Calculated properties

| Compound | Case | Theory | Remark | Result |
|---|---|---|---|---|
| single S atom inserted into amorphous TaN | most favorable site in a single supercell, 2.37, 2.43, 2.46 and 2.67 Å from nearby Ta atoms, zero-point energy not included | PBEsol on rescaled r2SCAN geometries | not checked against measurements; the glass itself settled at a site, which makes this unsure; a most stable site has a host atom moved to another place, and a lower one may have been missed; a learned potential made the glass | solution energy E_sol at the lowest-energy site (per atom, referenced to triplet S₂ gas) -2.47 eV |
| an extra O atom in amorphous Ru80P20 | in one cell, at the most stable site, with nearby atoms Ru 1.97, Ru 2.01, Ru 2.01, Ru 2.04 Å away, without zero-point energy | PBEsol on rescaled r2SCAN geometries | not checked against measurements; a learned potential made the glass | solution energy E_sol at the lowest-energy site (per atom, referenced to triplet O₂ gas) -0.60 eV |
| single O atom inserted into amorphous Ru₅₀Zr₅₀ | in one cell, at the most stable site, with nearby atoms Zr 2.18, Zr 2.18, Zr 2.22, Ru 2.23, Zr 2.33, Zr 2.60 Å away, without zero-point energy | RPBE on rescaled r2SCAN geometries | not checked against measurements; a learned potential made the glass | solution energy E_sol at the lowest-energy site (per atom, referenced to triplet O₂ gas) -3.96 eV |
| single O atom inserted into amorphous Ni₅₅W₄₅ | avg. over cells, w/o ZPE | DFT-r2SCAN | not checked against measurements; the glass itself settled at a site, which makes this unsure; a cell of the glass isn't fully settled; a most stable site has a host atom moved to another place, and a lower one may have been missed; a learned potential made the glass | solution energy E_sol at the lowest-energy site (per atom, referenced to triplet O₂ gas) -2.38 eV |
| an extra Cl atom in amorphous Ru80P20 | in one cell, at the most stable site, with nearby atoms Ru 2.30, Ru 2.30, Ru 2.37, Ru 2.37, Ru 2.59, Ru 2.93 Å away, without zero-point energy | DFT-r2SCAN | not checked against measurements; a learned potential made the glass | energy of solution per solute atom at the most favorable site with respect to gas-phase Cl₂ 2.06 eV |
| single O atom inserted into amorphous W₅₀Si₂₀N₃₀ | in one cell, at the most stable site, with nearby atoms Si 1.65, W 2.00, W 2.15 Å away, without zero-point energy | DFT-r2SCAN | not checked against measurements; a learned potential made the glass | solution energy E_sol at the lowest-energy site (per atom, referenced to triplet O₂ gas) -3.32 eV |
| single He atom inserted into amorphous TaN | in one cell, at the most stable site, with nearby atoms N 2.38, N 2.52, N 2.53, N 2.58, Ta 2.64, N 2.67, N 2.70, Ta 2.77, Ta 2.87, Ta 3.02, Ta 3.12, Ta 3.12, Ta 3.18, Ta 3.35, Ta 3.36 Å away, without zero-point energy | PBEsol on rescaled r2SCAN geometries | not checked against measurements; a learned potential made the glass | E_sol per atom at the most stable site, He gas reference 0.64 eV |
| single Ar atom inserted into amorphous Ta₃₆Si₁₄N₅₀ | in one cell, at the most stable site, with nearby atoms N 2.69, Ta 2.72, Ta 2.75, N 2.78, N 2.88, N 2.88, Ta 3.11, Ta 3.38 Å away, without zero-point energy | PBEsol on rescaled r2SCAN geometries | not checked against measurements; a most stable site has a host atom moved to another place, and a lower one may have been missed; a learned potential made the glass | E_sol per atom at the most stable site, Ar gas reference 1.42 eV |
| an extra N atom in amorphous Ta75Si25 | in one cell, at the most stable site, with nearby atoms Ta 2.11, Ta 2.14, Ta 2.15, Ta 2.18, Ta 2.22, Ta 2.32 Å away, without zero-point energy | DFT-r2SCAN | not checked against measurements; a learned potential made the glass | energy of solution per solute atom at the most favorable site with respect to gas-phase N₂ -3.10 eV |
| single F atom inserted into amorphous Ta₃₆Si₁₄N₅₀ | most favorable site in a single supercell, 2.22, 2.35, 2.40 and 2.56 Å from nearby Ta atoms, zero-point energy not included | DFT-r2SCAN | not checked against measurements; a cell of the glass isn't fully settled; a most stable site has a host atom moved to another place, and a lower one may have been missed; a learned potential made the glass | energy of solution per solute atom at the most favorable site with respect to gas-phase F₂ -3.87 eV |
| an extra O atom in amorphous Mo36Si18N46 | mean over cells, without zero-point energy | PBEsol on rescaled r2SCAN geometries | not checked against measurements; a most stable site has a host atom moved to another place, and a lower one may have been missed; a learned potential made the glass | solution energy E_sol at the lowest-energy site (per atom, referenced to triplet O₂ gas) -3.28 eV |
| single O atom inserted into amorphous Hf₄₁Si₁₁N₄₈ | one simulated sample, most stable site, local environment of Hf at 2.05, 2.05 and 2.18 Å, neglecting zero-point motion | DFT-r2SCAN | not checked against measurements; a most stable site has a host atom moved to another place, and a lower one may have been missed; a learned potential made the glass | solution energy E_sol at the lowest-energy site (per atom, referenced to triplet O₂ gas) -5.59 eV |
| an extra N atom in amorphous Al60Ti40 | in one cell, at the most stable site, with nearby atoms Al 1.99, Ti 2.03, Ti 2.03, Al 2.05, Ti 2.21, Ti 2.26 Å away, without zero-point energy | RPBE on rescaled r2SCAN geometries | not checked against measurements; a learned potential made the glass | energy of solution per solute atom at the most favorable site with respect to gas-phase N₂ -2.25 eV |
| single Br atom inserted into amorphous Ru₅₀Ta₅₀ | in one cell, at the most stable site, with nearby atoms Ru 2.43, Ru 2.56, Ta 2.57, Ru 2.58, Ta 2.72, Ta 2.73 Å away, without zero-point energy | PBEsol on rescaled r2SCAN geometries | not checked against measurements; a site's energy may be too low, if the glass itself settled; a learned potential made the glass | energy of solution per solute atom at the most favorable site with respect to gas-phase Br₂ 1.12 eV |
| an extra F atom in amorphous Ta50N32O18 | in one cell, at the most stable site, with nearby atoms Ta 2.05, Ta 2.08, O 2.69 Å away, without zero-point energy | PBEsol on rescaled r2SCAN geometries | not checked against measurements; a site's energy may be too low, if the glass itself settled; a cell of the glass isn't fully settled; a most stable site has a host atom moved to another place, and a lower one may have been missed; a learned potential made the glass | energy of solution per solute atom at the most favorable site with respect to gas-phase F₂ -4.30 eV |
| an extra O atom in amorphous Ni50Ta50 | in one cell, at the most stable site, with nearby atoms Ta 2.05, Ta 2.06, Ta 2.06, Ta 2.07 Å away, without zero-point energy | PBEsol on rescaled r2SCAN geometries | not checked against measurements; a learned potential made the glass | solution energy E_sol at the lowest-energy site (per atom, referenced to triplet O₂ gas) -3.76 eV |